Relaxed structures from a DFT study of the reaction N-H* + Mn(EtCp)2 → N-Mn(EtCp)* + EtCpH (first ligand exchange) on β-Si3N4(0001) with 6.0 NH2 and 6.0 NH per nm²

They can include metastable forms and reference structures, such as a clean host or a free molecule. Learned potentials proposed many of the starting structures, and made any amorphous part.

A slab (C7H53MnN69Si45, net moment 5 μB), relaxed in r2SCAN+rVV10 with the first 60 atoms held:
175
Lattice="13.1581 0 0 -6.5791 11.3953 0 0 0 30" pbc="T T F"
H 10.907 0.976 6
H 6.859 1.361 6
H 1.971 1.461 6
H 4.328 4.775 6
H 0.28 5.159 6
H 8.55 5.26 6
H -2.251 8.573 6
H 6.859 8.958 6
H 1.971 9.058 6
H 4.546 1.866 6.36
H -0.657 2.727 6.36
H 9.268 3.005 6.359
H -2.033 5.664 6.36
H 5.922 6.525 6.36
H 2.69 6.803 6.359
H 4.546 9.463 6.36
H -0.657 10.323 6.36
H -3.89 10.602 6.359
N 8.772 0 7.197
Si 10.487 0.212 7.197
Si 7.731 1.378 7.197
Si 1.52 2.207 7.197
N -0.203 2.392 7.197
N 4.609 2.426 7.197
N 8.752 2.779 7.197
N 2.193 3.798 7.197
Si 3.908 4.011 7.197
Si 1.152 5.177 7.197
Si 8.099 6.006 7.197
N -1.97 6.225 7.197
N 6.376 6.19 7.197
N 2.173 6.577 7.197
N -4.386 7.597 7.197
Si -2.672 7.809 7.197
Si 7.731 8.975 7.197
Si 1.52 9.804 7.197
N -0.203 9.989 7.197
N 4.609 10.023 7.197
N -4.406 10.375 7.197
N 4.386 0 8.649
N 10.985 1.02 8.649
N 1.97 1.372 8.649
N 6.782 1.406 8.649
Si 5.059 1.591 8.649
Si -1.152 2.42 8.649
Si 9.251 3.586 8.649
N -2.193 3.798 8.649
N 4.406 4.818 8.649
N 0.203 5.205 8.649
N 8.549 5.171 8.649
Si -1.52 5.39 8.649
Si 5.427 6.218 8.649
Si 2.672 7.384 8.649
N 4.386 7.597 8.649
N -2.173 8.617 8.649
N 1.97 8.969 8.649
N 6.782 9.003 8.649
Si 5.059 9.188 8.649
Si -1.152 10.017 8.649
Si -3.908 11.183 8.649
N 8.771 -0.001 10.128
Si 10.495 0.201 10.105
Si 7.739 1.391 10.102
Si 1.505 2.207 10.102
N -0.218 2.395 10.094
N 4.619 2.412 10.097
N 8.757 2.795 10.094
N 2.194 3.797 10.131
Si 3.914 3.997 10.101
Si 1.159 5.186 10.101
Si 8.088 6.007 10.102
N -1.961 6.214 10.094
N 6.361 6.191 10.096
N 2.185 6.586 10.092
N -4.385 7.599 10.133
Si -2.664 7.799 10.102
Si 7.733 8.986 10.101
Si 1.507 9.807 10.094
N -0.219 9.987 10.095
N 4.615 10.007 10.098
N -4.4 10.389 10.096
N 10.972 1.022 11.548
N 1.955 8.966 11.544
N 1.955 1.377 11.557
N 6.8 1.419 11.559
Si 5.081 1.588 11.559
Si -1.168 2.408 11.554
Si 9.249 3.598 11.557
N -2.192 3.803 11.648
N 4.409 4.803 11.554
N 0.215 5.22 11.554
N 8.538 5.176 11.555
Si -1.505 5.387 11.555
Si 5.417 6.208 11.555
Si 2.672 7.394 11.55
N -2.167 8.601 11.56
N 6.791 9.003 11.554
Si 5.062 9.218 11.597
Si -1.159 10.006 11.559
Si -3.909 11.201 11.554
N 4.389 0 11.654
N 4.389 7.598 11.678
N -0.154 2.423 12.932
N 4.571 2.456 12.942
N 8.754 2.734 12.946
N 6.434 6.199 12.933
N -2.013 6.253 12.939
N 2.178 6.512 12.933
N -0.145 10.019 12.94
N -4.404 10.321 12.938
Si 10.512 0.198 13.019
Si 7.735 1.365 13.022
Si 1.537 2.209 13.02
Si 3.899 4.023 13.015
Si 1.137 5.154 13.017
Si 8.129 5.996 13.022
Si -2.677 7.824 13.023
Si 7.736 8.952 12.991
Si 1.554 9.827 12.985
N 4.578 10.045 12.974
N 8.787 0.004 13.179
N 2.195 3.8 13.182
N 8.773 7.591 13.187
H 4.156 1.826 13.628
H 9.528 2.657 13.608
H -0.503 3.086 13.623
H -2.422 5.618 13.624
H 2.948 6.418 13.596
H -3.64 10.26 13.612
H -0.47 10.718 13.609
H 6.038 6.756 13.681
N 10.915 1.146 14.417
N 6.733 1.276 14.429
N 2.104 1.382 14.427
N 4.34 4.939 14.419
N 0.144 5.094 14.428
N 8.683 5.178 14.434
H 1.704 7.962 14.386
N -2.246 8.735 14.426
N 2.065 8.913 14.395
N 6.739 8.982 14.445
H 1.83 0.42 14.554
H 11.89 1.359 14.568
H 6.066 2.019 14.579
H 8.409 4.218 14.577
H 5.324 5.044 14.616
H -0.523 5.84 14.563
Mn 4.273 8.88 14.605
H -1.272 8.965 14.553
H 6.476 9.942 14.654
H 7.255 8.623 15.243
H 10.476 0.827 15.27
H 7.226 1.045 15.28
H 2.039 1.907 15.288
H 3.833 4.69 15.258
H 0.639 4.883 15.283
H 8.676 5.711 15.292
H -2.667 8.417 15.287
H 1.806 9.343 15.281
H 5.461 7.319 16.53
H 8.998 0.201 16.646
C 4.588 7.945 16.673
C 4.593 9.377 16.838
H 5.474 10.006 16.837
H 2.977 6.457 17.037
C 3.305 7.488 17.049
C 3.312 9.761 17.311
H 11.329 0.791 17.414
C 2.537 8.594 17.44
C 2.836 11.159 17.569
H 1.501 8.568 17.759
C 10.492 0.7 18.111
H 10.096 1.702 18.283
H 1.997 11.121 18.27
H 10.891 0.319 19.052

A slab (C7H53MnN69Si45, net moment 5 μB), relaxed in r2SCAN+rVV10 with the first 60 atoms held:
175
Lattice="13.1581 0 0 -6.5791 11.3953 0 0 0 30" pbc="T T F"
H 10.907 0.976 6
H 6.859 1.361 6
H 1.971 1.461 6
H 4.328 4.775 6
H 0.28 5.159 6
H 8.55 5.26 6
H -2.251 8.573 6
H 6.859 8.958 6
H 1.971 9.058 6
H 4.546 1.866 6.36
H -0.657 2.727 6.36
H 9.268 3.005 6.359
H -2.033 5.664 6.36
H 5.922 6.525 6.36
H 2.69 6.803 6.359
H 4.546 9.463 6.36
H -0.657 10.323 6.36
H -3.89 10.602 6.359
N 8.772 0 7.197
Si 10.487 0.212 7.197
Si 7.731 1.378 7.197
Si 1.52 2.207 7.197
N -0.203 2.392 7.197
N 4.609 2.426 7.197
N 8.752 2.779 7.197
N 2.193 3.798 7.197
Si 3.908 4.011 7.197
Si 1.152 5.177 7.197
Si 8.099 6.006 7.197
N -1.97 6.225 7.197
N 6.376 6.19 7.197
N 2.173 6.577 7.197
N -4.386 7.597 7.197
Si -2.672 7.809 7.197
Si 7.731 8.975 7.197
Si 1.52 9.804 7.197
N -0.203 9.989 7.197
N 4.609 10.023 7.197
N -4.406 10.375 7.197
N 4.386 0 8.649
N 10.985 1.02 8.649
N 1.97 1.372 8.649
N 6.782 1.406 8.649
Si 5.059 1.591 8.649
Si -1.152 2.42 8.649
Si 9.251 3.586 8.649
N -2.193 3.798 8.649
N 4.406 4.818 8.649
N 0.203 5.205 8.649
N 8.549 5.171 8.649
Si -1.52 5.39 8.649
Si 5.427 6.218 8.649
Si 2.672 7.384 8.649
N 4.386 7.597 8.649
N -2.173 8.617 8.649
N 1.97 8.969 8.649
N 6.782 9.003 8.649
Si 5.059 9.188 8.649
Si -1.152 10.017 8.649
Si -3.908 11.183 8.649
N 8.772 0 10.134
Si 10.493 0.2 10.101
Si 7.738 1.389 10.103
Si 1.506 2.208 10.102
N -0.219 2.392 10.095
N 4.619 2.413 10.096
N 8.759 2.792 10.094
N 2.194 3.798 10.132
Si 3.915 3.998 10.103
Si 1.16 5.189 10.102
Si 8.085 6.006 10.102
N -1.962 6.211 10.095
N 6.36 6.191 10.095
N 2.182 6.59 10.095
N -4.387 7.597 10.132
Si -2.665 7.797 10.102
Si 7.738 8.987 10.102
Si 1.505 9.803 10.105
N -0.219 9.99 10.093
N 4.618 10.01 10.094
N -4.399 10.389 10.095
N 4.384 0 11.647
N 10.992 1.001 11.554
N 1.951 1.375 11.557
N 6.796 1.417 11.559
Si 5.076 1.586 11.557
Si -1.163 2.409 11.556
Si 9.245 3.6 11.556
N 10.964 3.797 11.649
N 4.414 4.8 11.558
N 0.216 5.215 11.556
N 8.531 5.174 11.557
Si -1.504 5.384 11.556
Si 5.416 6.208 11.557
Si 2.665 7.404 11.556
N -2.169 8.6 11.556
N 1.949 8.975 11.558
N 6.795 9.017 11.558
Si 5.076 9.184 11.554
Si -1.163 10.006 11.555
Si -3.912 11.198 11.556
N 4.386 7.599 11.651
N -0.155 2.423 12.936
N 4.564 2.451 12.94
N 8.752 2.721 12.936
N -2.016 6.25 12.938
N 6.423 6.221 12.938
N 2.184 6.509 12.931
N -0.16 10.022 12.932
N 4.563 10.05 12.939
N -4.402 10.32 12.939
Si 10.475 0.23 13.016
Si 7.723 1.357 13.024
Si 1.538 2.206 13.02
Si 3.899 4.024 13.02
Si 1.146 5.156 13.017
Si 8.118 6.008 13.02
Si -2.678 7.824 13.02
Si 7.726 8.958 13.019
Si 1.53 9.787 13.045
N 2.195 3.794 13.187
N -4.383 7.597 13.187
N 2.195 11.389 13.201
H 4.149 1.818 13.622
H 9.51 2.682 13.616
H -0.493 3.103 13.617
H -2.429 5.617 13.622
H 2.938 6.468 13.615
H 6.083 6.896 13.622
H 4.129 9.404 13.599
H -3.642 10.274 13.618
H -0.51 10.676 13.63
N 10.924 1.149 14.409
N 6.724 1.298 14.434
N 2.095 1.372 14.428
N 4.342 4.925 14.429
N 0.146 5.094 14.428
N 8.675 5.173 14.428
N -2.233 8.722 14.43
N 6.721 8.892 14.429
H 11.902 1.356 14.546
H 1.763 7.983 14.463
N 2.016 8.966 14.457
H 6.041 9.632 14.54
H 1.789 0.418 14.557
H 6.06 2.046 14.57
H 8.359 4.222 14.558
H 5.324 5.125 14.557
H -0.514 5.848 14.554
H -1.25 8.913 14.567
H 10.465 0.9 15.274
H 7.215 1.073 15.289
H 2.029 1.905 15.284
H 3.918 4.591 15.284
H 0.652 4.903 15.282
H 8.609 5.707 15.283
H -2.666 8.394 15.282
H 7.224 8.718 15.288
Mn 2.599 9.808 16.044
H 5.426 10.751 16.673
H 4.987 8.145 17.137
C 4.582 10.331 17.199
C 4.358 8.962 17.461
H 9.956 0.746 17.746
C 3.481 11.064 17.731
C 3.129 8.844 18.159
C 2.58 10.14 18.341
H 2.674 7.921 18.493
H 0.888 11.385 18.719
H 0.621 9.683 19.048
C 1.357 10.487 19.134
C 1.684 10.723 20.611
H 8.977 0.145 20.722
H 2.13 9.83 21.052
H 0.785 10.973 21.178
